DFT results

When V_P near the interface of a HfO₂ layer on the In-terminated InP(001) surface (IF 1, upper cation-terminated (001) InP face against HfO₂, depth 8.0 Å in InP, NN: 4 In) is calculated with hybrid DFT (HSE06) (remark: one site in one model; a metastable level; not converged with the cell's size; this method missed its lab check), the ε_vert(+3→+2) − E_VBM(InP) is 0.99 eV, the E_relax after vertical transition (+3 → +2) is 0.55 eV, the ε_vert(+2→+3) − E_VBM(InP) is -0.23 eV, the E_relax after vertical transition (+2 → +3) is 0.68 eV and the mass-weighted atomic displacement on charge capture or emission, ΔQ (+3/+2) is 7.7 amu^½ Å.